r2SCAN+rVV10 gives NO adsorbed on TiN(111) whose next N layer is made up entirely of O, with one H per three O, attached to O (undissociated, 1.08 molecules/nm²) (remark: an idealized termination; a bond of the surface opens) a shortest N-Ti bond length between adsorbate and surface of 2.00 angstrom, a shortest O-Ti bond length between adsorbate and surface of 1.86 angstrom and a largest change in N-O bond length on adsorption of 0.273 angstrom.